First-principles data

PBEsol predicts that triclinic Au<sub>2</sub>InScSe<sub>3</sub>S (P1) has a calculated direct band gap of 1.092 eV.

optB88-vdW gives paraelectric barium aluminum oxide a calculated direct band gap of 4.121 eV. When BaAl2O4 (P63) is measured, the band gap is 5.8 eV (approximate).